DFT results

Calculations on SrRuN3 in P2/m, monoclinic with DFT (r2SCAN) yield a d_NN(N–N) of 1.20 Å, a Ru–N nearest-neighbor distance of 1.85 Å and a Sr–N nearest-neighbor distance of 2.69 Å.

Calculations on NaTlCuBr3 in P21/m, monoclinic with r2SCAN+rVV10 yield a Cu–Br nearest-neighbor distance of 2.44 Å, a Na–Br nearest-neighbor distance of 2.88 Å and a Tl–Br nearest-neighbor distance of 3.20 Å.

With r2SCAN+U+rVV10, we obtain for manganese tetrafluoride (MnF4) in Pnma, orthorhombic a Mn–F nearest-neighbor distance of 1.70 Å.

With DFT (r2SCAN), we obtain for Zr2Rh in I4/mmm, tetragonal a Zr–Rh nearest-neighbor distance of 2.85 Å.

Calculations on C8H7BrN2 in P21/c, monoclinic with r2SCAN+rVV10 yield a C–H nearest-neighbor distance of 1.08 Å, a C–N nearest-neighbor distance of 1.33 Å, a d_NN(C–C) of 1.36 Å and a C–Br nearest-neighbor distance of 1.89 Å.

Calculations on NaTlS3 in Cm, monoclinic with r2SCAN+rVV10 yield a d_NN(S–S) of 2.10 Å, a Na–S nearest-neighbor distance of 2.81 Å and a Tl–S nearest-neighbor distance of 3.06 Å.

Calculations on Sc3Au5 in P4/mmm, tetragonal with DFT (r2SCAN) yield a Sc–Au nearest-neighbor distance of 2.84 Å and a d_NN(Au–Au) of 2.87 Å.

With DFT (r2SCAN), we obtain for K2Pd2NpS4 in C2/m, monoclinic a Pd–S nearest-neighbor distance of 2.35 Å, a Np–S nearest-neighbor distance of 2.73 Å and a K–S nearest-neighbor distance of 3.31 Å.

With DFT (r2SCAN), we obtain for MgRhPt2 in Cmmm a Mg–Pt nearest-neighbor distance of 2.74 Å and a Rh–Pt nearest-neighbor distance of 2.74 Å.

Calculations on Sr2PdBi3 in Pmm2, orthorhombic with r2SCAN+rVV10 yield a Pd–Bi nearest-neighbor distance of 2.67 Å, a d_NN(Bi–Bi) of 3.10 Å, a Sr–Pd nearest-neighbor distance of 3.40 Å and a Sr–Bi nearest-neighbor distance of 3.45 Å.

Calculations on YbAu in Pm-3m with DFT (r2SCAN) yield an Yb–Au nearest-neighbor distance of 3.08 Å.

Calculations on silver polonide (Ag2Po) in P21/c, monoclinic with DFT (r2SCAN) yield a d_NN(Ag–Ag) of 2.87 Å and an Ag–Po nearest-neighbor distance of 2.97 Å.

With DFT (r2SCAN), we obtain for La2InGa3 in Fmmm, orthorhombic a d_NN(Ga–Ga) of 2.46 Å, an In–Ga nearest-neighbor distance of 2.63 Å, a La–Ga nearest-neighbor distance of 3.34 Å and a La–In nearest-neighbor distance of 3.41 Å.

With DFT (r2SCAN), we obtain for K2TlGaF6 in R-3 a Ga–F nearest-neighbor distance of 1.90 Å, a K–F nearest-neighbor distance of 2.63 Å and a Tl–F nearest-neighbor distance of 2.70 Å.

Calculations on pentamagnesium digallide (Mg5Ga2) in C2/c, monoclinic with DFT (r2SCAN) yield a Mg–Ga nearest-neighbor distance of 2.73 Å.

With r2SCAN+rVV10, we obtain for Ba4AgInI2 in P2/m, monoclinic a Ba–Ag nearest-neighbor distance of 3.40 Å, a Ba–In nearest-neighbor distance of 3.42 Å and a Ba–I nearest-neighbor distance of 3.63 Å.

With DFT (r2SCAN), we obtain for SrLaGa4 in Immm, orthorhombic a d_NN(Ga–Ga) of 2.48 Å, a Sr–Ga nearest-neighbor distance of 3.33 Å and a La–Ga nearest-neighbor distance of 3.34 Å.

Calculations on Ti5O in C2/c with DFT (r2SCAN) yield a Ti–O nearest-neighbor distance of 2.06 Å.

Calculations on Ca5Rh2Sb in I4/mcm with DFT (r2SCAN) yield a d_NN(Rh–Rh) of 2.62 Å, a Ca–Rh nearest-neighbor distance of 2.97 Å and a Ca–Sb nearest-neighbor distance of 3.33 Å.

Calculations on Zr4PdAu in P4/mmm, tetragonal with DFT (r2SCAN) yield a Zr–Pd nearest-neighbor distance of 2.90 Å and a Zr–Au nearest-neighbor distance of 2.99 Å.

With DFT (r2SCAN), we obtain for Sc5Al2Bi2 in Cmce, orthorhombic a d_NN(Al–Al) of 2.71 Å, a Sc–Al nearest-neighbor distance of 2.90 Å and a Sc–Bi nearest-neighbor distance of 3.05 Å.

With DFT (r2SCAN), we obtain for Sr2In5Al3 in P-4m2, tetragonal an In–Al nearest-neighbor distance of 2.67 Å, a d_NN(Al–Al) of 2.78 Å, a d_NN(In–In) of 2.94 Å and a Sr–In nearest-neighbor distance of 3.61 Å.

With r2SCAN+U, we obtain for CuRuO3F in P-1 a Ru–O nearest-neighbor distance of 1.78 Å, a Cu–O nearest-neighbor distance of 1.88 Å and a Cu–F nearest-neighbor distance of 1.99 Å.

With DFT (r2SCAN), we obtain for La2Y3In4 in P21/c a d_NN(In–In) of 2.94 Å, an Y–In nearest-neighbor distance of 3.13 Å and a La–In nearest-neighbor distance of 3.33 Å.